Calculated properties

[r2SCAN+rVV10] monoclinic (P21/c) ZrO2 with Ba on 6.25% of the cation sites and compensating vacancies on 3.12% of the O sites, clamped to the polar phase's (111) plane at 0% biaxial strain, in its own lowest orientation, one quasi-random Zr30Ba2O62 cell (remark: the monoclinic phase is strongly distorted): unit-cell volume per cation site = 33.73 Å^3, half the trace of the in-plane stress tensor (tensile positive) = -6.7 GPa